Q: What does r²SCAN+rVV10 give for the reaction Si-O + H2S → Si-SH + H-O of one molecule with one Si-O bond in p-OSG (SiCOH) with 2 CH3 per 3 Si (cell composition Si27C18O45H54) (at one 1.63 Å bond picked for a low transition state, with the attacked Si bonded to 3 O and 1 C, and the leaving O to 2 Si at an angle of 144° to the bond) (remark: the glass is a bond-switching model)?
A: The ZPVE contribution to the reactant-complex energy (w.r.t. the infinitely separated molecule and glass) is 0.06 eV and the zero-point vibrational energy correction to the reaction energy (isolated molecule and bare glass as reactants) is 0.12 eV.

Task: estimate the r²SCAN+rVV10 result for a gain peak (mostly the antisymmetric C-H stretch of CH3 bonded to Si; the higher in wavenumber of 2 such) in the infrared difference spectrum (after less before, reacting groups only, field normal to the surface, 20 cm-1 line width) of the step SiMe3(NMe2) → SiMe3* + NMe2* on bare Rh(111) (1.0 nm² cell) (remark: such values missed their lab check in r2SCAN+rVV10; the product may have lower forms).
Answer: harmonic vibrational frequency 3061 cm-1

Task: estimate the r²SCAN+rVV10 result for tetragonal (P42/nmc) HfO2 with Mg on 6.25% of the cation sites and compensating vacancies on 3.12% of the O sites (clamped to the polar phase's (111) plane at -2% biaxial strain, in its own lowest orientation, one quasi-random Hf30Mg2O62 cell) (remark: the tetragonal cell is distorted, and is tetragonal only on average).
Answer: average Bader charge of Mg 1.77 e, average Bader charge of Hf 2.72 e and average Bader charge of O -1.38 e

Q: What does r²SCAN+rVV10 give for the reaction La-O + H2 → La-H + H-O of one molecule with one La-O bond in amorphous LaAlO3 (at one 2.4 Å bond picked for a low transition state, with the attacked La bonded to 7 O, and the leaving O to 1 Al and 2 La at angles of 102° and 125° to the bond) (remark: a learned potential made the glass)?
A: The ZPVE contribution to the reactant-complex energy (w.r.t. the infinitely separated molecule and glass) is 0.17 eV.